Computed values

| compound | space group | measured | theory | formation energy per atom [eV per atom] |
|---|---|---|---|---|
| Pt2B | P63/mmc, hexagonal | - | DFT (LDA) | -0.19 |
| In4Sn3Pb | C222, orthorhombic | - | DFT-HSE06 | 0.06 |
| gamma-CuBr | F-43m, cubic | formation enthalpy -25 kcal/mol (298 K) | LAK | -0.60 |
| LuZrCu2Ga2 | P-6m2 | - | PET-MAD-S 1.6 (machine-learned potential) | -0.54 |